First-principles data

Task: estimate the DFT-r2SCAN result for cleavage through a sheet of P on Cu sites in the (100) plane of Cu (Fm-3m) (3.92 P per nm² or 1 per 4 primitive cells of the plane, neutral cell, cut between atomic planes 1.79 Å apart, with P in the crystal before cleaving).
Answer: Bader charge of P -0.54 e and shortest P-Cu distance 2.531 Å

Q: What does r²SCAN on r²SCAN+rVV10 geometries give for a surface P atom (bonded to H and 3 In; 0.4 Å below the adsorbate-free surface's top heavy atom) beside the adsorbed product of the step H2S → SH* + H* (H2S dissociates at a bond to H) on clean InP(110) slab (coverage 0.68 per nm²) (remark: the product may have lower forms)?
A: The Bader charge of P (ground state) is -0.17 e and the Bader charge of P (with the core hole, counting its charge) is -0.53 e.

Task: estimate the DFT-r2SCAN result for diffusion of interstitial phosphorus in NTa (#189) (at rest P takes a site of N and pushes that atom out, at the highest saddle for diffusion along [001], P next to 5 Ta and 5 N, host N displaced off the lattice sites).
Answer: Bader charge of P -1.24 e and Bader volume of P 15.6 Å³

Task: estimate the DFT-r2SCAN result for cadmium incorporated on the gallium sublattice in cubic GaP (charge -1, atom: P with 3 Ga at 2.32 Å and 1 Cd at 2.49 Å, 2.5 Å from the defect).
Answer: Bader charge of P (ground state) -0.81 e and change in the Bader charge of P (from the perfect crystal) -0.01 e

Q: What does RPBE give for phosphorus in an interstitial position in Ni (#225) (ferromagnetic, most stable site, P next to 6 Ni)?
A: The Bader charge of P is -0.07 e, the Bader volume of P is 11.0 Å³, the magnetic moment of P is 0.00 μB and the change in total magnetic moment from the perfect crystal is -3.3 μB.

Q: What does DFT-r2SCAN give for diffusion of interstitial phosphorus in CTa (#225) (at rest P takes a site of C and pushes that atom out, at the highest saddle for diffusion in three dimensions, P next to 2 C)?
A: The Bader charge of P is 0.30 e and the Bader volume of P is 10.2 Å³.

Task: estimate the DFT-r2SCAN result for an P atom dissolved interstitially in amorphous Ru70Ta30 (relaxed from the largest voids, mean over sites) (remark: a learned potential made the glass).
Answer: Bader charge of P (at the easiest hop's saddle) -0.54 e, Bader volume of P (at the easiest hop's saddle) 13.6 Å³, magnetic moment of P (at the easiest hop's saddle) 0 μB and distance from P to its nearest atom (at the easiest hop's saddle) 2.25 Å

Task: estimate the DFT-r2SCAN result for P on W's site in amorphous W50Si20N30 (mean over sites) (remark: a learned potential made the glass).
Answer: Bader charge of P 0.56 e, Bader volume of P 12.2 Å³, magnetic moment of P 0 μB and distance from P to its nearest atom 1.74 Å

Q: What does DFT-r2SCAN give for P on Ta's site at the top of the slip by 1/2[1-11] on (110) in Ta (Im-3m)?
A: The Bader charge of P (on the site nearest the fault plane) is -1.47 e, the distance from P to its nearest atom (on the site nearest the fault plane) is 2.617 Å, the Bader charge of P (far from the fault) is -1.37 e, the distance from P to its nearest atom (far from the fault) is 2.788 Å and the relaxation volume (far from the fault) is -5.7 Å³.

Q: What does DFT-r2SCAN give for P on C's site next to vanadium (V, which isn't a vacancy) on Si's site in 4H-SiC (P63mc) (4H polytype, charge +2, on the C site with 4 Si at 1.89 Å and the Si site with 4 C at 1.88 to 1.89 Å, atom: P with 3 Si at 2.18 Å and 1 V at 2.34 Å, part of the defect)?
A: The Bader charge of P (ground state) is -1.69 e.

Task: estimate the DFT-r2SCAN result for P on Ge's site next to S on Ge's site in diamond-cubic Ge (Fd-3m) (at the measured lattice, charge +1, atom: P with 3 Ge at 2.34 to 2.35 Å, part of the defect).
Answer: Bader charge of P (ground state) -0.55 e